First-principles data

Formula; Case; Functional; Remark; Result
Rh (111), bare; "reaction Ru(tmm)(CO)3 → C7H5O3Ru* + H* (by C-H scission; Ru(tmm)(CO)3 = tricarbonyl(trimethylenemethane)ruthenium) at a full inhibitor layer of (dimethylamino)trimethylsilane (bound by SiMe3(NMe2) → SiC5H14N* + ½ H2; 2.0 per nm²), less one molecule per cell,, 0.99 nm² periodic slab model"; r2SCAN+rVV10; r2SCAN+rVV10's magnetism here may be an artefact; "Bader charge on the reacting Rh atom in the transition state 0.06 e; Bader charge on the reacting C atom in the transition state -0.23 e; Bader charge on the reacting H atom in the transition state 0.02 e"
Ru (0001), bare; "reaction Rh(acac)3 → Rh(acac)2* + acac* (Rh(acac)3 = tris(acetylacetonato)rhodium) at a full inhibitor layer of aniline (bound by aniline → C6H6N* + ½ H2; 1.9 per nm²), 1.57 nm² periodic slab model"; r2SCAN+rVV10; -; Bader charge on the reacting Rh atom in the transition state 0.70 e